Simulation summary

Formula & Symmetry & System & Theory & Remark & E$_f$ [eV/atom] \\
\hline
hafnium titanium oxide (Hf$_3$TiO$_8$) & P-4m2, no. 115 & - & DFT (PBE) & - & -3.27 \\
In$_5$AlN$_4$P$_2$ & Cm, no. 8 & - & DFT (PBE) & - & -0.06 \\
strontium titanium manganese oxide (Sr$_2$TiMnO$_6$) & Fm-3m, no. 225 & - & DFT-LDA & - & -3.09 \\
ZrVCN & P4/mmm, no. 123 & - & PET-MAD-S 1.6 (machine-learned potential) & - & -1.00 \\
Y$_2$GeSiO$_7$ & Cm, no. 8 & - & SevenNet-l3i5+D3(BJ) (machine-learned potential) & - & -2.97 \\
TiSeTe & - & two-dimensional structure & r2SCAN meta-GGA & - & -1.06 \\
SrPd$_2$AsP & I4mm, no. 107 & - & DFT-LDA & doubtful: it includes the strain energy of another functional's geometry & -0.88 \\
magnesium zinc scandium oxide (MgZnSc$_4$O$_8$) & F-43m, no. 216 & - & MACE-MPA-0 (machine-learned potential) & - & -3.24 \\
Ti-Nb-Cu-Al compound TiNbCu$_4$Al$_2$ & Pmm2, no. 25 & - & PET-OMat-S (machine-learned potential) & - & -0.14 \\
calcium cadmium zinc telluride (CaCdZnTe$_3$) & P3m1, no. 156 & - & RPBE+D3 & doubtful: it includes the strain energy of another functional's geometry & -0.65 \\
La2NiZnSb4 & P-4m2 & - & MACE-MPA-0 (machine-learned potential) & - & -0.74 \\
rhenium cobalt silicide (Re$_2$CoSi) & F-43m, no. 216 & - & r2SCAN meta-GGA & doubtful: it includes the strain energy of another functional's geometry & 0.02 \\